In2Ga5As6Sb (space group Cm), neutral Ga interstitial, 42-atom cell, from the pure elements by MACE-MPA-0+D3(BJ) (machine-learned potential) → defect formation energy 1.45 eV
ReW₃S₄Se₄ (space group Pmm2), neutral selenium-on-tungsten antisite defect (Se_W) (site 1 of 3), 24-atom supercell, elemental reference states by r²SCAN+rVV10 → defect formation energy 5.34 eV
natisite-type TiNa₂GeO₅, neutral titanium-on-germanium antisite defect (Ti_Ge), 36-atom supercell, elemental reference states by r²SCAN → defect formation energy -4.15 eV
Bi₉La₂Sr (space group P4/mmm), neutral bismuth vacancy (V_Bi) (site 3 of 4), 24-atom supercell, elemental reference states by DFT-LDA (remark: doubtful: it includes the strain energy of another functional's geometry) → defect formation energy 1.15 eV
CuNi₄Sc (space group F4̄3m), neutral nickel vacancy (V_Ni), 24-atom supercell, elemental reference states by r²SCAN+rVV10 (remark: doubtful: it includes the strain energy of another functional's geometry) → defect formation energy 1.41 eV
ordered Mg₀.₄Cd₀.₄Zn₀.₂Te (space group Cm), neutral copper at an interstitial site (Cuᵢ), 40-atom supercell, elemental reference states by GGA-PBEsol → defect formation energy 1.75 eV
BiSc₄Se₂ (space group P2₁/m), neutral scandium vacancy (V_Sc) (8-fold site), 28-atom supercell, elemental reference states by PET-OMat-S (machine-learned potential) → defect formation energy 1.10 eV
CdHg4Zn3S8 (space group P3m1), neutral Hg vacancy (site 2 of 4), 48-atom cell, from the pure elements by r²SCAN+D3(BJ) (remark: doubtful: it includes the strain energy of another functional's geometry) → defect formation energy 2.49 eV
TiHf2NbC4 (space group P2/m), neutral C vacancy (next to 3 Hf, 2 Nb and 1 Ti), 32-atom cell, from the pure elements by MACE-MPA-0 (machine-learned potential) → defect formation energy 0.98 eV
Ni₃YSi₂ (space group P6₃/mmc), neutral yttrium vacancy (V_Y), 36-atom supercell, elemental reference states by r²SCAN → defect formation energy 4.79 eV
Cd3Hg3SeTe5 (space group P1), neutral Hg vacancy (next to 4 Te), 24-atom cell, from the pure elements by r²SCAN → defect formation energy 1.78 eV
GaIn₂P₂As (space group I4̄m2), neutral lithium at an interstitial site (Liᵢ), 30-atom supercell, elemental reference states by PET-MAD-S 1.6 (machine-learned potential) → defect formation energy -0.70 eV
Ni₅Co₇ (space group Pmm2), neutral cobalt vacancy (V_Co) (site 2 of 5), Co-rich case, periodic cell with 36 atoms by GGA-PBEsol → defect formation energy 2.02 eV
InSc₅YN₇ (space group Cm), neutral scandium vacancy (V_Sc) (site 4 of 5), 28-atom supercell, elemental reference states by HSE (remark: doubtful: it includes the strain energy of another functional's geometry) → defect formation energy 10.91 eV
In5GaP3As3 (space group Cm), neutral In vacancy (site 3 of 5), 36-atom cell, from the pure elements by PET-OMAD-S (machine-learned potential) → defect formation energy 3.53 eV
GaTaO4 (space group Pnc2), neutral O vacancy (next to 2 Ga and 1 Ta), 24-atom cell, from the pure elements by GGA-PBEsol → defect formation energy 4.92 eV